{"compound": "2-atom Zn cluster on Si(100)-(2×1):H with one H on each dimer atom", "system": "unreacted with the surface", "method": "HSE06+D3(BJ)//r2SCAN+rVV10", "remark": "the same calculation in r2SCAN+rVV10 missed its lab check", "relative energy of the upright or heaped isomer with respect to the flat-lying isomer [eV]": 0.09}
{"compound": "a 3-atom Sb cluster on hydroxylated monoclinic HfO2(-111), with 2.3 terminal OH and 2.3 bridging OH per nm²", "system": "unreacted with the surface", "method": "r2SCAN+rVV10", "remark": "this method missed its lab check", "relative energy of the upright or heaped isomer with respect to the flat-lying isomer [eV]": 0.04}
{"compound": "supported W2 cluster on SiO2(101) in the α-cristobalite phase, terminated with 4.9 Si-H groups/nm²", "system": "unreacted with the surface", "method": "HSE06+D3(BJ)//r2SCAN+rVV10", "remark": "the same calculation in r2SCAN+rVV10 missed its lab check; rests on an intact structure that is metastable against reacting with the surface", "relative energy of the upright or heaped isomer with respect to the flat-lying isomer [eV]": 0.02}
{"compound": "3-atom Sn cluster on the bare TiC(100) surface", "system": "unreacted with the surface", "method": "PBEsol", "remark": "the same calculation in r2SCAN+rVV10 missed its lab check", "relative energy of the upright or heaped isomer with respect to the flat-lying isomer [eV]": 1.99}